{"formula": "ordered PdIn0.5Ga0.5", "sg": "P63/mmc, no. 194", "xc": "r2SCAN meta-GGA", "ρ_calc [g cm⁻³]": 9.62, "signed distance to the hull of all other phases (positive above) [meV/atom]": 10, "cohesion energy [eV atom⁻¹]": 3.96, "DOS at E_F [per eV per atom]": 0.25}